Within WC, ordered Ga0.25Al0.75Sb (P-43m, #215) is found to have a volume of 29.5 Å³ per atom.
TiSnTe4 (P2221, #17) was studied in SOGGA, where its formation energy equals -0.32 eV per atom.
Within hybrid DFT (HSE06), NaFePb2O6 (R3) is found to have a largest spin moment on one atom of 2.686 μB.
CrAlF6 (R-3, #148) was studied in DFT (r2SCAN), where its largest spin moment on one atom equals 2.554 μB.
CuCd2As2O8 (P-1, #2) was studied in PBEsol+U, where its largest spin moment on one atom equals 0.670 μB.
W2MoS3Se3 (Cm, #8) was studied in DFT (LDA) (remark: doubtful: it includes the strain energy of another functional's geometry), where its formation energy equals -0.83 eV per atom.
Within HISS+SOC, Cd3Hg2S4Te (R3m) is found to have a theoretical band gap of 0.00 eV.
Within MACE-MPA-0 (machine-learned potential), Al5PBi2Sb2 (R3m, #160) is found to have a formation energy of -0.09 eV per atom.
Cs2Rb2HFBr2 (P2/m, #10) was studied in DFT-PBEsol, where its bulk modulus equals 13 GPa.
La2NiZn (Amm2, #38) (+1.5% biaxial strain in the (001) plane) was studied in hybrid DFT (HSE06), where its density of states within about 0.2 eV of the Fermi level equals 0.736 states/eV per atom, its mean Fermi velocity equals 2.611 10⁵ m/s, its energy relative to the unstrained cell equals 2.253 meV/atom and its mean in-plane stress, positive in tension equals 0.852 GPa.
Within r²SCAN-L, Zr6Si2Al (P-62m, #189) is found to have a formation energy of -0.54 eV per atom.
CaNiPt2Al2 (Cmmm, #65) was studied in hybrid DFT (HSE06), where its density of states within about 0.4 eV of the Fermi level equals 0.229 states/eV per atom, its shear modulus (Hill average) equals 79.91 GPa, its Young's modulus (Hill average) equals 199.8 GPa, its highest zone-centre vibration of the computed cell equals 380.6 cm⁻¹, its energy of mixing from CaNi3Al2 and CaPt3Al2 in the P6/mmm structure equals -40.11 meV/atom and its Poisson's ratio (Hill average) equals 0.250.
Within DFT (r2SCAN), Mg2CdZnO4 (P-4m2, #115) is found to have a lattice constant a of 3.307 Å, a lattice constant c of 9.372 Å, a density of 4.705 g/cm³ and a mean distance to the nearest neighbour of 2.002 Å.
MgPdZn (Amm2, #38) was studied in DFT-PBEsol, where its density of states within about 0.2 eV of the Fermi level equals 0.260 states/eV per atom, its shear modulus (Hill average) equals 45.87 GPa, its Young's modulus (Hill average) equals 119.8 GPa, its Drude plasma energy (mean over directions) equals 6.073 eV, its resistivity times mean free path, ρλ (mean over directions) equals 12.51 10⁻¹⁶ Ω m² and its Poisson's ratio (Hill average) equals 0.306.
HfS3 (P21/m, #11) was studied in HSE06+D3, where its volume equals 20.6 Å³ per atom.
Within DFT (r2SCAN), CaTlSbBr3Cl3 (P1, #1) is found to have a formation energy of -1.52 eV per atom.
Ta2Mo3VC3 (P3m1) was studied in DFT (r2SCAN), where its resistivity from phonons at 300 K (in the basal plane) equals 28.80 μΩ cm, its resistivity from phonons at 300 K (along c) equals 42.30 μΩ cm, its electron-phonon coupling constant λ equals 0.441 and its electrons' mean free path at 300 K equals 4.545 nm.
Within DFT (LDA), Nb3Co2Ga3 (P-62m, #189) (remark: doubtful) is found to have a formation energy of -0.32 eV per atom.
Within CAM-B3LYP, MgSeO4 (Pmn21) is found to have a theoretical smallest direct gap of 8.919 eV.
Within AM05, SnHgS2 (P-3m1) is found to have a volume of 28.0 Å³ per atom.
Ag2HgSnS2Se2 (Fmm2) (+1.2% biaxial strain in the (001) plane) was studied in DFT (LDA), where its volume equals 25.0 Å³ per atom.
Sr2CoZnO2Se2 (P3m1) was studied in v2-sregTM (remark: not the ground state), where its net magnetic moment equals 0.37 μB per atom.
Ag2MnSnSe4 (I-42m) was studied in DFT-PBEsol, where its volume equals 25.9 Å³ per atom.
Within DFT (r2SCAN), Cu3TiS2Te2 (Cmm2) is found to have a volume of 22.7 Å³ per atom.